DFT results

ωB97M-V//ωB97X-D3(BJ) gives the gas-phase dissociative ionization e⁻ + WCp(NO) → WCp + NO⁺ + 2 e⁻ (remark: not checked against measurements; a ground state's spin is unsure; spin-contaminated; a structure keeps a stray imaginary mode) a thermochemical threshold energy at 0 K of 12.99 eV. ωB97M-V//ωB97X-D3(BJ) predicts that the gas-phase dissociative electron attachment e⁻ + SiClI3 → SiI3 + Cl⁻ (remark: not checked against measurements) has a thermochemical threshold energy at 0 K of 0.77 eV. B2GP-PLYP-D3(BJ)//ωB97X-D3(BJ) gives the gas-phase ion-pair formation e⁻ + TiCl3(SMe) → TiCl3⁻ + SMe⁺ + e⁻ (remark: not checked against measurements) a thermochemical threshold energy at 0 K of 10.08 eV. CCSD(T)//ωB97X-D3(BJ) predicts that the gas-phase dissociative electron attachment e⁻ + SiMe2(OSiH3) → SiMe(OSiH3)⁻ + CH3 (remark: not checked against measurements) has a thermochemical threshold energy at 0 K of 1.90 eV. PBE0-D3(BJ)//ωB97X-D3(BJ) gives the gas-phase dissociative ionization e⁻ + Ta(O)H(OiPr)2 → Ta(O)H(OiPr) + OiPr⁺ (rearranged) + 2 e⁻ (remark: not checked against measurements) a thermochemical threshold energy at 0 K of 10.93 eV. r2SCAN-D4//ωB97X-D3(BJ) predicts that the gas-phase EI fragmentation C2H5F + e⁻ → [C2H5]⁺ + F + 2e⁻ (parent molecule: fluoroethane) has a thermochemical threshold energy at 0 K of 12.91 eV. B2GP-PLYP-D3(BJ)//ωB97X-D3(BJ) gives the gas-phase ion-pair formation e⁻ + GaMe(iPr) → GaMe⁺ + iPr⁻ + e⁻ (remark: not checked against measurements) a thermochemical threshold energy at 0 K of 9.14 eV. r2SCAN-D4//ωB97X-D3(BJ) gives the gas-phase dissociative electron attachment e⁻ + Rh(OH)2 → Rh(OH)⁻ + OH (remark: not checked against measurements; a ground state's spin is unsure) a thermochemical threshold energy at 0 K of 2.30 eV. ωB97M-V//ωB97X-D3(BJ) gives the appearance of I⁺ from gaseous SeI3 under electron impact (co-products: SeI2 + 2 e⁻) (remark: not checked against measurements) a thermochemical threshold energy at 0 K of 10.48 eV. B2GP-PLYP-D3(BJ)//ωB97X-D3(BJ) gives the gas-phase dissociative ionization e⁻ + iPr → CMe2⁺ + H + 2 e⁻ (parent molecule: isopropyl radical) (remark: not checked against measurements) a thermochemical threshold energy at 0 K of 11.86 eV. CCSD(T)//ωB97X-D3(BJ) gives the dissociative (e, 2e) ionization of an isolated GeH2(NH2) molecule into free NH2 and the loosely bound complex GeH2⁺ (remark: not checked against measurements) a thermochemical threshold energy at 0 K of 11.41 eV. ωB97M-V//ωB97X-D3(BJ) gives the gas-phase dissociative ionization e⁻ + SiH(NHMe) → Si(NHMe) + H⁺ + 2 e⁻ (remark: not checked against measurements) a thermochemical threshold energy at 0 K of 16.71 eV. ωB97M-V//ωB97X-D3(BJ) predicts that the gas-phase ion-pair formation e⁻ + GeMe3(NMe2) → GeMe2(NMe2)⁺ + CH3⁻ + e⁻ (remark: not checked against measurements) has a thermochemical threshold energy at 0 K of 8.93 eV. ωB97M-V//ωB97X-D3(BJ) gives the gas-phase dissociative ionization e⁻ + OsCp2 → OsCp + Cp⁺ + 2 e⁻ (remark: not checked against measurements; a structure keeps a stray imaginary mode) a thermochemical threshold energy at 0 K of 15.11 eV. PBE0-D3(BJ)//ωB97X-D3(BJ) gives dissociative electron capture by NbO(OH)3 in the gas phase giving NbO(OH)2 + OH⁻ (remark: not checked against measurements) a thermochemical threshold energy at 0 K of 3.43 eV. CCSD(T)//ωB97X-D3(BJ) gives dissociative electron attachment to gas-phase VH2 yielding H⁻ and VH (remark: not checked against measurements) a thermochemical threshold energy at 0 K of 1.82 eV.